| Compound | Space group | System | Theory | Result | experiment |
|---|---|---|---|---|---|
| ZrNb2C3 | Immm | (010) surface | the study of adsorption in HSE06 (starting from r2SCAN's structures) | H adsorption energy (HSE06) 0.092 eV | - |
| Fe2 Sc3 Si3 | Cmcm, #63 | - | DFT (r2SCAN) | elongation of the Wulff shape 1.13; Wulff shape flatness 1.24; Wulff area fraction of the main facet family 22 %; average surface energy of the equilibrium crystal shape 1.663 J m⁻²; formation energy of a 5-nanometer particle -0.462 eV/atom; ECS sphericity 0.94 | - |
| MAX-phase Zr₂InN | - | - | r2SCAN+rVV10 | mass per unit volume 7.45 g cm⁻³; formation energy with respect to competing phases -15 meV atom⁻¹; atomization energy per atom 6.10 eV/atom; DOS(E_F) 0.40 per eV per atom | density 7.53 g/cm³ (hexagonal, X-ray density) |
| HfSi | Cmcm | (010) surface | DFT (r2SCAN) | surface energy per unit area 1.83 J m⁻² | - |
| ordered AgInSe₁.₅S₀.₅ | C2, #5 | hydrogen in an interstitial position | the study of a defect in HSE06 (with r2SCAN+rVV10's lattice and size correction) | HSE06 defect formation energy of interstitial hydrogen in the +1 charge state (Fermi level at the VBM, H₂ gas reservoir) 0.61 eV | - |
| ordered In₀.₅GaAl₀.₅O₃ | C2/c, #15 | hydrogen in an interstitial position | the study of a defect in DD-RSH-CAM (with r2SCAN's lattice and size correction) | DD-RSH-CAM formation energy of H_i⁺ at the VBM referenced to H₂ gas -3.73 eV | - |
| Pt4 Rb3 Tl4 | I4̄3m, #217 | (2 1 1) surface plane | RPBE | surface energy per unit area 0.23 J m⁻² | - |
| ytterbium orthoaluminate | Pnma, #62 | - | DFT (r2SCAN) | formation energy -3.40 eV/atom | - |